DFT results

| compound | space group | system | theory | remark | result |
|---|---|---|---|---|---|
| Ni₂Pt₂Co₃Mn | P4̄m2 | pressurized to 8 GPa | r²SCAN | - | a 3.634 Å; lattice constant c 7.230 Å; crystallographic density Dx 12.86 g/cm³; average nearest-neighbour interatomic distance 2.528 Å; smallest first-neighbour distance of cobalt 2.504 Å; longest center-to-vertex distance in the Co coordination polyhedron 2.622 Å |
| Ga₂SeS | P2₁/m | - | HSE06+D3(BJ) | - | calculated band gap Eg 2.16 eV |
| BiSr₃O₆ | R3̄ | - | SevenNet-l3i5 (machine-learned potential) | - | formation enthalpy -2.01 eV per atom |
| CsPbCO₃H | P6̄m2 | pressurized to 1.5 GPa | LDA | - | orientationally averaged effective hole mass (harmonic average) 0.084 m0 |
| Al₅Ga₃PAs₇ | Pm | -1.6% uniaxial strain parallel to [001] | HSE06 | - | a 6.941 Å; unit-cell parameter b 4.004 Å; lattice constant c 13.04 Å; crystallographic density Dx 4.183 g/cm³; average nearest-neighbour interatomic distance 2.421 Å; smallest first-neighbour distance of phosphorus 2.361 Å |
| Ni₃PtO₆ | R3 | - | r²SCAN | not the ground state | a 4.990 Å; lattice constant c 13.50 Å; crystallographic density Dx 7.995 g/cm³; average nearest-neighbour interatomic distance 1.929 Å |
| HfSiC₂ | P3m1 | - | PET-OMat-S (machine-learned potential) | - | modulus of rigidity (Hill average) 41.15 GPa; isotropic Young's modulus in the Voigt–Reuss–Hill (VRH) scheme 113.6 GPa; c11 264.0 GPa; c12 86.69 GPa; c13 109.4 GPa; c33 289.2 GPa |
| WCu₅Si₄ | P4/mmm | - | PBEsol+SOC | doubtful | D(E) averaged from about 0.2 eV below to about 0.2 eV above EF 0.469 states/eV per atom |
| Co5Ga4Al | P4/mmm | - | r²SCAN | doubtful: the average over energy may be far from the value at the Fermi level itself, and can even change the other way | D(E) averaged from about 0.2 eV below to about 0.2 eV above EF 0.551 states/eV per atom |
| Mg₇HgS₆Se₂ | P3m1 | - | HSE06 | - | calculated band gap Eg 2.39 eV |
| ZnAgSbO₄ | I4̄ | - | Hartree-Fock | - | calculated minimum direct band gap 11.37 eV |
| IrTi | P4/mmm | -2.4% uniaxial strain parallel to [001] | r²SCAN | - | D(E) averaged from about 0.2 eV below to about 0.2 eV above EF 0.897 states/eV per atom; mean magnitude of the group velocity on the Fermi surface 4.345 10⁵ m/s; tension-positive uniaxial stress -5.464 GPa |
| Al₂IrDy | Cmcm | - | r²SCAN | not the ground state | net spin moment 1.28 μ_B/atom |
| AlMn₃B₄ | Pmmm | - | PBEsol | - | volume per atom 8.3 Å^3/atom |
| Ta2CrAg | P4/mmm | - | WC | doubtful: it includes the strain energy of another functional's geometry | formation enthalpy 0.21 eV per atom |
| Cu4CrTe3Se | Cm | - | HSE06 | - | calculated band gap Eg 0.00 eV |
| Ni₂Mn | P2₁/m | +3% uniaxial strain parallel to [100] | HSE12s | - | calculated band gap Eg 0.00 eV |
| C₁₂H₁₂N₂Te₂ | P1̄ | pressurized to 3 GPa | r²SCAN+D3(BJ)-ATM | - | electron effective mass m* 0.90 m0 |
| Al₁₂Nb₂Ta | Cm | - | PET-OMat-S (machine-learned potential) | - | volume per atom 17.1 Å^3/atom |
| CuZrF₆ | Fm3̄m | keeping the ZrAuF₆ lattice | MVS | - | net spin moment 0.12 μ_B/atom |
| PtPd₂CoSe₆ | R3̄ | - | r²SCAN | - | formation enthalpy -0.26 eV per atom |
| ZnCu₂LiSc₄ | R3̄m | - | PBEsol | - | c33 133.2 GPa; c44 30.99 GPa; Poisson's ratio from the Hill-averaged bulk and shear moduli 0.296; speed of sound (longitudinal, polycrystalline) 5.255 km s⁻¹; transverse elastic wave velocity in the polycrystal 2.827 km s⁻¹; Debye characteristic temperature from elastic data 361.8 K |
| Na₂I₃Br | C2/m | - | TASK | - | calculated minimum direct band gap 2.335 eV |
| In₂Ag₄Ca₃ | C2/m | -2.4% uniaxial strain parallel to [100] | SevenNet-l3i5 (machine-learned potential) | - | volume per atom 24.7 Å^3/atom |